Calculated properties

According to DFT-PBEsol, AlInO2 (I4mm) has a highest zone-centre vibration of the computed cell of 695.5 cm⁻¹ and an energy of mixing from InO and AlO in the I4/mmm structure of -38.52 meV/atom.
At the MACE-MPA-0 (machine-learned potential) level, AgGe2P3 (Cm, No. 8) shows a highest zone-centre vibration of the computed cell of 309.6 cm⁻¹.
At the PET-OMat-S (machine-learned potential) level, ZnGaSbS (Cm, No. 8) shows a highest zone-centre vibration of the computed cell of 290.2 cm⁻¹.
At the MACE-MPA-0+D3(BJ) (machine-learned potential) level, Ba2CaSeO6 (Fm-3m, No. 225) shows a highest zone-centre vibration of the computed cell of 666.6 cm⁻¹ and an energy of mixing from Ba3SeO6 and Ca3SeO6 in the R-3 structure of -108.5 meV/atom.
According to rigid-ion Morse (force field), ordered Mg1.5Zn0.5SiO4 (Cm, No. 8) has a highest zone-centre vibration of the computed cell of 880.8 cm⁻¹.
At the DFT-PBEsol level, Sr2MgMoO6 (Fm-3m) shows a highest zone-centre vibration of the computed cell of 833.9 cm⁻¹.
According to MACE-MPA-0+D3(BJ) (machine-learned potential), ordered AgIn0.5Al0.5SSe (C2, No. 5) has a highest zone-centre vibration of the computed cell of 427.3 cm⁻¹.
According to DFT-HSE06, dizinc stannate (I-42d, No. 122) has a highest zone-centre vibration of the computed cell of 711.3 cm⁻¹.
At the rVV10 level, CuAuF4 (C2/m) shows a highest zone-centre vibration of the computed cell of 483.6 cm⁻¹ and a density of states within about 0.4 eV of the Fermi level of 0.517 states/eV per atom.
At the DFT-r2SCAN level, BaSrMnTeO6 (F-43m, No. 216) (remark: not the ground state) shows a highest zone-centre vibration of the computed cell of 682.2 cm⁻¹ and a largest spin moment on one atom of 4.319 μB.
At the DFT-r2SCAN level, Fe4AsP3Te4 (P1, No. 1) shows a highest zone-centre vibration of the computed cell of 412.2 cm⁻¹ and an energy of mixing from FePTe and FeAsTe in the P21/c structure of 5.520 meV/atom.
At the MACE-MPA-0 (machine-learned potential) level, Nb2Ru (P4/mmm, No. 123) shows a highest zone-centre vibration of the computed cell of 247.9 cm⁻¹.